We ran r2SCAN+rVV10 on amorphous As5S37Te58 (remark: a learned potential made the glass) and found that its specific heat capacity in the harmonic approximation at 500 K is 0.272 J/g·K and its specific heat capacity in the harmonic approximation at 600 K is 0.274 J/g·K. When amorphous Hf0.7Ta0.3O2.15 is calculated with r2SCAN+rVV10 (remark: a learned potential made the glass), the specific heat capacity in the harmonic approximation at 100 K is 0.119 J/g·K, the specific heat capacity in the harmonic approximation at 150 K is 0.175 J/g·K, the specific heat capacity in the harmonic approximation at 200 K is 0.219 J/g·K, the specific heat capacity in the harmonic approximation at 250 K is 0.252 J/g·K, the specific heat capacity in the harmonic approximation at 300 K is 0.276 J/g·K and the specific heat capacity in the harmonic approximation at 400 K is 0.308 J/g·K. We ran r2SCAN+rVV10 on amorphous La0.46Hf0.36Si0.18O1.77 (remark: a learned potential made the glass) and found that its specific heat capacity in the harmonic approximation at 100 K is 0.152 J/g·K, its specific heat capacity in the harmonic approximation at 150 K is 0.217 J/g·K, its specific heat capacity in the harmonic approximation at 200 K is 0.265 J/g·K, its specific heat capacity in the harmonic approximation at 250 K is 0.301 J/g·K, its specific heat capacity in the harmonic approximation at 300 K is 0.327 J/g·K and its specific heat capacity in the harmonic approximation at 400 K is 0.362 J/g·K. We ran r2SCAN+rVV10 on amorphous Si68Mg26B6 oxynitride with 45% N (remark: a learned potential made the glass) and found that its specific heat capacity in the harmonic approximation at 100 K is 0.234 J/g·K, its specific heat capacity in the harmonic approximation at 150 K is 0.398 J/g·K, its specific heat capacity in the harmonic approximation at 200 K is 0.540 J/g·K, its specific heat capacity in the harmonic approximation at 250 K is 0.660 J/g·K, its specific heat capacity in the harmonic approximation at 300 K is 0.759 J/g·K and its specific heat capacity in the harmonic approximation at 400 K is 0.906 J/g·K. When amorphous Hf85Al15 oxynitride with 22% N is calculated with r2SCAN+rVV10 (remark: a learned potential made the glass), the specific heat capacity in the harmonic approximation at 100 K is 0.116 J/g·K, the specific heat capacity in the harmonic approximation at 150 K is 0.171 J/g·K, the specific heat capacity in the harmonic approximation at 200 K is 0.217 J/g·K, the specific heat capacity in the harmonic approximation at 250 K is 0.251 J/g·K, the specific heat capacity in the harmonic approximation at 300 K is 0.277 J/g·K and the specific heat capacity in the harmonic approximation at 400 K is 0.311 J/g·K. We ran r2SCAN+rVV10 on amorphous As26Ge26Ga17Se31 (remark: a learned potential made the glass) and found that its specific heat capacity in the harmonic approximation at 500 K is 0.327 J/g·K and its specific heat capacity in the harmonic approximation at 600 K is 0.329 J/g·K. When amorphous B11Co34Fe55 is calculated with r2SCAN meta-GGA (remark: a learned potential made the glass), the specific heat capacity in the harmonic approximation at 100 K is 0.235 J/g·K, the specific heat capacity in the harmonic approximation at 150 K is 0.327 J/g·K, the specific heat capacity in the harmonic approximation at 200 K is 0.378 J/g·K, the specific heat capacity in the harmonic approximation at 250 K is 0.408 J/g·K, the specific heat capacity in the harmonic approximation at 300 K is 0.427 J/g·K and the specific heat capacity in the harmonic approximation at 400 K is 0.449 J/g·K. We ran r2SCAN+rVV10 on amorphous Ta51Ti49 oxide (remark: a learned potential made the glass) and found that its specific heat capacity in the harmonic approximation at 100 K is 0.156 J/g·K, its specific heat capacity in the harmonic approximation at 150 K is 0.238 J/g·K, its specific heat capacity in the harmonic approximation at 200 K is 0.304 J/g·K, its specific heat capacity in the harmonic approximation at 250 K is 0.354 J/g·K, its specific heat capacity in the harmonic approximation at 300 K is 0.391 J/g·K and its specific heat capacity in the harmonic approximation at 400 K is 0.440 J/g·K.